First-principles data

At the HSEsol level, monoclinic TlMn₂S₄ (space group #10) shows a mass per unit volume of 4.64 g/cc and a ΔE vs. competing phases of 121 meV per atom.
According to r2SCAN+rVV10, orthorhombic sodium octahydridotriborate (space group #59) has a formation energy per atom of -0.21 eV atom⁻¹.
According to DFT-HSE06, Sr2Zn3O5 (space group Immm) has a smallest HSE06 direct gap between the first and second conduction bands near the band edge (up to 5 eV) of 2.56 eV and a heavier-carrier mean m* from HSE06 of 1.315 m0.
According to DFT-HSE06, tetragonal CuMg₂AlTe₄ (space group #121) has a calculated Eg of 2.54 eV.
At the r2SCAN+U level, Y2Cr3O12 (space group Fddd) shows an electronic dielectric constant of 3.74, a lowest optical phonon frequency ω_opt(Γ) of 40 cm⁻¹, a highest zone-centre vibrational frequency including the LO shift of 1041 cm⁻¹, a largest principal refractive index of 2.00 and an average frequency of the IR-active modes of 194 cm⁻¹.
According to r2SCAN+rVV10, trigonal Li₂HfP₂ (space group #164) has a formation energy per atom of -1.06 eV atom⁻¹.
According to DFT-HSE06, orthorhombic La₃AsO₇ (space group #63) has a calculated Eg of 4.16 eV.
At the r2SCAN+rVV10 level, monoclinic NbSb₃O₈ (space group #7) shows a mass per unit volume of 6.17 g/cc, a ΔE vs. competing phases of 5 meV per atom and a crystal binding energy relative to isolated atoms of 5.08 eV atom⁻¹.